DFT results

According to DFT (r2SCAN), Hf4AlC3 in P63/mmc has a G of 144 GPa and an elastic modulus of 340 GPa.